Computed values

| compound | system | theory | mean length of the stretching bonds [Å] |
|---|---|---|---|
| α-cristobalite SiO2(101) with 4.9 single silanols per nm² | band of the Si-O stretch of OH bonded to Si (mixed with the bend of OH bonded to Si; motion of the slab's own bonds; the lower in wavenumber of 2 such; 2 modes per cell) at the reacting site before the step O-SiMe3* + SiH(NMe2)3 → O-SiH(NMe2)2* + SiMe3(NMe2) (earlier: SiMe3(NMe2) binds at O-H and loses NMe2 as HNMe2), 1.6 nm² cell | PBEsol | 1.643 |